hybrid DFT (HSE06) gives As on the O site in alpha-tin monoxide (remark: this charge state isn't settled) a nearest-neighbour distance d$_{NN}$ of As (neighbour: Sn), charge +1 of 2.57 Å and a magnitude of the As displacement from its lattice site for defect charge +1 of 0.24 Å.